DFT results

orthorhombic BaCdLa2O5 (Immm) by MACE-MPA-0 (machine-learned potential) → minimum optical phonon frequency ω_min at the Γ point (imaginary modes negative) -146.1 cm^-1